Computed values

A Cuᵢ⁰ center in ordered Sn₀.₄Ge₀.₆Te [Cm, no. 8] (40 atoms per supercell) was studied in LAK, where its theoretical widest gap near the Fermi level equals 0.407 eV and its theoretical gap between filled and empty levels equals 0.000 eV.

Al₆As₅B₂N₂P [P1, no. 1] was studied in r2SCAN, where its mean distance from As to its 3 nearest neighbours equals 2.313 Å.

Within PBEsol, a Ge_Bi center in Bi₂O₁₂S₃ [C2/c, no. 15] (substituted fraction x = 1/4) (remark: doubtful: differences from other cells or methods may come from unequal k-meshes, smearings or other settings) is found to have a largest spin moment on one atom of 0.205 μB.

Within PBEsol, a film with its surfaces parallel to the (010) planes of MgNi₅ (~11 Å thick) is found to have a work function of 4.92 eV.